Simulation summary

crystal, system, method, remark, H Bader charge [e]
O-site H (H_O) in an amorphous InGaZnO4 model cooled at 3 K/ps, "charge 0, with H bonded to Zn at 1.65 Å, Zn at 1.95 Å, and 2.69 Å from the nearest O", r2SCAN, a learned potential made the glass, -0.45